First-principles data

vacant O site near the boundary between non-crystalline HfO₂ and non-crystalline In₂O₃, d = 1.0 Å from interface 1 into a-HfO₂, first shell 3 Hf / 1 In by HSE06 hybrid DFT (remark: one site in one model; one charge is only metastable; not converged with the cell's size; a lower structure may be missing; this method missed its lab check) → Fermi level above the amorphous In₂O₃ VBM at which charge states +2 and +1 have equal formation energy 3.12 eV, separation between the amorphous In₂O₃ conduction-band edge and the +2/+1 trap level, E_C − E_t -1.08 eV, Fermi level above the amorphous HfO₂ VBM at which charge states +2 and +1 have equal formation energy 3.41 eV, separation between the amorphous HfO₂ conduction-band edge and the +2/+1 trap level, E_C − E_t 2.14 eV, Fermi level above the amorphous In₂O₃ VBM at which charge states +2 and 0 have equal formation energy 3.00 eV, separation between the amorphous In₂O₃ conduction-band edge and the +2/0 trap level, E_C − E_t -0.97 eV